Computed values

At the rVV10 level, TeI3 [Cm] (on the lattice of TeBr3) shows a computed smallest direct gap of 0.757 eV.